Simulation summary

| formula | space group | case | method | remark | result |
|---|---|---|---|---|---|
| Y2Pt2In3 | C2/m | (100) surface, 9.5 Å film | r2SCAN+SOC | - | surface energy γ 1.19 J/m2 |
| triclinic TiV$_3$O$_8$ | P1, no. 1 | Ta$_{\mathrm{V}}$ defect (site 1 of 3), substitution level 1/9 | DFT (r2SCAN) | - | energy of substitution -1.98 eV |
| NbS3-I | P-1 | sheet, 2 layers | GAM | - | VBM depth below vacuum 4.83 eV |
| serrabrancaite (H$_2$MnPO$_5$) | - | S$_{\mathrm{O}}$ defect (next to 1 P), substitution level 1/20 | DFT (PBEsol) | not the ground state | net μ$_{spin}$ per cell 16 μ_B; maximum spin magnetic moment on a single atom 3.347 μ_B |
| tetragonal Cr$_2$Co | I4/mmm, no. 139 | Rh$_{\mathrm{Co}}$ defect, substitution level 1/9 | DFT (PBEsol) | - | energy of substitution 0.25 eV |
| orthorhombic La$_2$YPt$_4$Ga$_3$ | C222, no. 21 | neutral Y$_{\mathrm{La}}$ defect, 30-atom supercell | DFT (PBEsol) | - | avg. 1NN radial relaxation around the defect (+ outward, − inward) -0.019 Å; max. displacement of host atoms 0.087 Å |
| monoclinic TaV$_2$Rh$_3$Ni$_6$ | C2/m, no. 12 | - | DFT (r2SCAN) | - | volumetric mass density 10.73 g/cm3; mean nearest-neighbour distance 2.524 Å; cell parameter a 9.040 Å; b 5.113 Å; c lattice constant 6.321 Å; β (conventional cell) 91.69 degrees |
| monoclinic SrCuTaS$_4$ | P2$_1$/m, no. 11 | (010) face, t$_{film}$ = 8.3 Å | DFT (r2SCAN) | - | computed band gap E$_g$ 2.21 eV |
| rhombohedral ScVO$_3$ | R$\bar{3}$, no. 148 | (0001) face, t$_{film}$ = 9.3 Å | DFT (PBEsol) | - | net magnetization 0.40 Bohr magnetons per atom |
| V2Pt | Fmmm | (001) surface, 5.9 Å film | DFT (r2SCAN) | doubtful | work function φ 4.91 eV |
| tetragonal SrGaN | P4/nmm, no. 129 | (110) face, t$_{film}$ = 10.7 Å | DFT (r2SCAN) | - | mean nearest-neighbour distance 2.090 Å; slab thickness d between the centres of the outermost atoms 8.090 Å; smallest interatomic separation 1.831 Å |
| monoclinic Sn$_5$O$_6$ | P2$_1$/c, no. 14 | - | hybrid DFT (HSE06) | - | computed width of the largest electronic gap close to E$_F$ 2.137 eV; computed E$_{LUMO}$ − E$_{HOMO}$ 2.137 eV |